{"formula": "tungsten silicide", "sg": "I4/mmm", "case": "nickel hopping between interstitial positions", "xc": "RPBE on r²SCAN geometries", "remark": "not checked against measurements; may not be converged with the cell's size; a lower path may be missing", "dissolution energy of Ni at the rate-limiting saddle point (reference: bulk nickel) [eV]": 5.43}
{"formula": "moly disilicide", "sg": "I4/mmm", "case": "nickel hopping between interstitial positions", "xc": "RPBE on r²SCAN geometries", "remark": "not checked against measurements; may not be converged with the cell's size", "dissolution energy of Ni at the rate-limiting saddle point (reference: bulk nickel) [eV]": 5.11}
{"formula": "elemental tantalum", "sg": "Im-3m", "case": "ruthenium hopping between interstitial positions", "xc": "r2SCAN meta-GGA", "remark": "not checked against measurements; a lower path may be missing", "dissolution energy of Ru at the rate-limiting saddle point (reference: bulk ruthenium) [eV]": 3.25}
{"formula": "titanium diboride", "sg": "P6/mmm", "case": "nickel hopping between interstitial positions", "xc": "RPBE on r²SCAN geometries", "remark": "not checked against measurements; may not be converged with the cell's size", "dissolution energy of Ni at the rate-limiting saddle point (reference: bulk nickel) [eV]": 7.27}